PBEsol predicts that NaC2N2Br (C2/m) has a bulk modulus B_0 of 18 GPa. PBEsol gives Ta4CP2N (P-3m1) a bulk modulus B_0 of 249 GPa. vdW-DF2 gives Zr2Ge (zirconium germanide) (P4/nmm) a bulk modulus B_0 of 100 GPa. PBEsol gives PdCu2Al intermetallic (P4/mmm) a bulk modulus B_0 of 166 GPa. PET-OMat-S (machine-learned potential) predicts that ordered IrPTe0.5S0.5 (P2_1) has a bulk modulus B_0 of 164 GPa. PBEsol gives GaBP2 (P-4m2) a bulk modulus B_0 of 118 GPa. MACE-MPA-0 (machine-learned potential) predicts that NaKHOCl (Pm) has a bulk modulus B_0 of 20 GPa. MACE-MPA-0 (machine-learned potential) gives TiMo5Ir2 (P-4m2) a bulk modulus B_0 of 237 GPa. vdW-DF-cx predicts that Rb4SSe (P4/mmm) has a bulk modulus B_0 of 19 GPa. SevenNet-0 (machine-learned potential) gives LaScAu2O6 (P2/m) a bulk modulus B_0 of 103 GPa. r2SCAN predicts that Al4Zn2PdNiEu2 (Amm2) has a bulk modulus B_0 of 77 GPa. MACE-MPA-0 (machine-learned potential) gives Y4ZrSc3P4 (yttrium zirconium scandium phosphide) (C2/m) a bulk modulus B_0 of 84 GPa.